DFT results

cubic elemental tantalum [Im-3m], hop of a single In impurity into an adjacent Ta vacancy, 2.86 Å jump with fractional vector 0.5, 0.5, 0.5 by DFT-r2SCAN (remark: not checked against measurements) => migration energy E_m 0.82 eV
cubic wolfram [Im-3m], hop of a single Al impurity into an adjacent W vacancy, 2.74 Å jump with fractional vector 0.5, 0.5, 0.5 by RPBE (remark: not checked against measurements) => migration energy E_m 0.55 eV
cubic gold [Fm-3m], hop of a single Zr impurity into an adjacent Au vacancy, 2.92 Å jump with fractional vector 0, 0.5, 0.5 by DFT-r2SCAN (remark: not checked against measurements; may depend on the cell's size) => migration energy E_m 0.98 eV
Ru [P63/mmc], jump of one solute Rh atom into a neighboring Ru vacancy, 2.7 Å jump with fractional vector 1, 1, 0 by DFT-r2SCAN (remark: not checked against measurements) => migration energy E_m 2.23 eV
cubic molybdenum [Im-3m], hop of a single In impurity into an adjacent Mo vacancy, 2.73 Å jump with fractional vector 0.5, 0.5, 0.5 by DFT-r2SCAN (remark: not checked against measurements) => migration energy E_m 0.55 eV
cubic iridium [Fm-3m], hop of a single Pt impurity into an adjacent Ir vacancy, 2.72 Å jump with fractional vector 0, 0.5, 0.5 by DFT-r2SCAN (remark: not checked against measurements) => migration energy E_m 1.95 eV
Ti5Si3 [P63/mcm], jump of one host Ti atom into a neighboring Ti vacancy, 3.12 Å jump with fractional vector -0.08, 0.33, 0.25, from the 4d Ti site to the 6g Ti site by RPBE (remark: not checked against measurements) => migration energy E_m 2.15 eV, reverse barrier height E_b(reverse) 2.88 eV
cubic copper [Fm-3m], hop of a single Pd impurity into an adjacent Cu vacancy, 2.53 Å jump with fractional vector 0, 0.5, 0.5 by DFT-PBEsol (remark: not checked against measurements) => migration energy E_m 0.92 eV
cubic metallic silver [Fm-3m], hop of a single Nb impurity into an adjacent Ag vacancy, 2.9 Å jump with fractional vector 0, 0.5, 0.5 by DFT-PBEsol (remark: not checked against measurements; not relaxed in its magnetic state) => migration energy E_m 0.81 eV
rhombohedral MoAl5 [R-3c], exchange of a host Al atom with a neighboring Al vacancy, 2.71 Å jump with fractional vector 0.34, 0, 0.08, from the 12c Al site to the 18e Al site by DFT-r2SCAN (remark: not checked against measurements) => migration energy E_m 0.76 eV, reverse barrier height E_b(reverse) 0.55 eV